Computed values

Mn1 Se3 Sn1 in R3, +2% uniaxial strain along [0001], other dimensions held | PBE | electronic density of states near the Fermi level (within about 0.2 eV): 0.412 states/eV per atom | spin polarization around the Fermi energy: 10.12 % | largest local spin magnetic moment μ_spin: 4.048 μB | E(ε) − E(0): 1.228 meV/atom | uniaxial stress σ (positive in tension): 0.871 GPa
alpha-MoSi2 in I4/mmm, at 16 GPa | PBE | electronic density of states near the Fermi level (within about 0.2 eV): 0.082 states/eV per atom